Compound; Space group; Case; Method; Result
BaSi2; R-3m; -; TASK; density of electronic states g(E) within roughly 0.4 eV on either side of the Fermi level 0.225 states/eV per atom
cobalt aluminum silicide Co₂AlSi₂; P3̄m1, trigonal; Be-on-Si substitution, 16.7% Be-doped; HSE06; density of electronic states g(E) within roughly 0.4 eV on either side of the Fermi level 0.362 states/eV per atom
Mg-La-Cu compound MgLaCu; P6̄2m, hexagonal; -; N12; density of electronic states g(E) within roughly 0.4 eV on either side of the Fermi level 0.964 states/eV per atom
Ta-Ni compound TaNi₂; Fmmm, orthorhombic; -; vdW-DF2; density of electronic states g(E) within roughly 0.4 eV on either side of the Fermi level 0.551 states/eV per atom
IrRh4Al5; P4/mmm; neutral Al vacancy (site 3 of 3), 40-atom cell; BEEF-vdW; density of electronic states g(E) within roughly 0.4 eV on either side of the Fermi level 0.210 states/eV per atom
TiW2Mo4Al; R-3m; -; SG4; density of electronic states g(E) within roughly 0.4 eV on either side of the Fermi level 0.805 states/eV per atom
tantalum titanium silicide Ta₅Ti₃Si₈; Cm, monoclinic; -; PBEsol; "density of electronic states g(E) within roughly 0.4 eV on either side of the Fermi level 0.518 states/eV per atom; mixing enthalpy with respect to Pnma TiSi and Pnma TaSi -20.04 meV per atom"
V2CrMn; P4/mmm; Zn substituting for Mn, 1 in 8; r2SCAN+rVV10; density of electronic states g(E) within roughly 0.4 eV on either side of the Fermi level 0.676 states/eV per atom